DFT results

Within GGA-PBEsol, NbO2 [P42/mnm] (on the lattice of VO2) is found to have a N(E) within ~0.2 eV of E_F of 0.498 states/eV per atom.
the zirconium chromium nitride Zr₄CrN₅ [I4/m] was studied in GGA-PBEsol, where its N(E) within ~0.2 eV of E_F equals 0.415 states/eV per atom, its spin polarization near E_F equals 21.24 % and its largest on-site spin moment equals 2.608 μB.